First-principles data

* CsK2CaBr5 (space group Immm): r²SCAN+rVV10 computed band gap 4.6 eV